DFT results

According to r²SCAN molecular dynamics, the recoil ejection of GeH2 from the surface of (100)-oriented Si0.5Ge0.5 (2×1 reconstruction, starting termination of one H per dimer atom, subsequent HF uptake of 2.4 nm⁻²) (kick along the outward normal to the group GeH2 as a whole, which has 1 Ge-Si and 1 Ge-Ge bonds to the surface and whose Ge lies 2.98 Å below the highest atom, 1.22 nm² cell at 0 K, one trajectory after a recoil of 5.64 eV) has a kinetic energy of the GeH2 along the normal (at 323.8 fs) of 0.08 eV.